Simulation summary

With HISS, we obtain for a F substitutional on O in monoclinic hafnium oxide (3-coordinate O site, mean O–Hf bond length 2.08 Å, spin-only moments 0 μB (charge +1) and 1 μB (charge 0)) (remark: from an extrapolated curve; such barriers missed their lab check, and real ones can be far lower) a height of the crossing point above the initial-state minimum in the configuration coordinate diagram, electron capture at q = +1 of 0.12 eV and a Marcus barrier height for electron trapping at the defect with charge +1 of 0.14 eV.